Crystal	Space group	System	Method	a-axis lattice constant [Å]	c-axis length [Å]	Mean dopant-site bond length (CN = 6) [Å]	Volumetric strain based on volume per atom [%]
NbWS$_4$	P$\bar{6}$m2	tantalum substitutional on niobium, 25% Ta	PBE+D3(BJ)	3.227	12.01	2.446	0.094